Calculated properties

1. Hg8S6TeSe (space group Pm): SOGGA mixing energy relative to Hg4S3Se and Hg4S3Te in the Pmn21 structure 1.468 meV per atom
2. Zr3Nb2TiN6 (space group P3m1): GGA-PBEsol (remark: doubtful) ρ(300 K) 67.0 μΩ-cm
3. HfTaAl2 (space group P4/mmm): GGA-PBEsol DOS near EF (about ±0.2 eV) 0.603 states/eV per atom, modulus of rigidity (Hill average) 69.86 GPa, Hill-averaged Young's modulus 179.6 GPa, elastic constant C11 187.8 GPa, elastic constant C12 141.7 GPa, elastic constant C13 101.8 GPa
4. HfW2NbSi4 (space group Pmm2): GGA-PBEsol mean atomic volume 15.4 Å^3/atom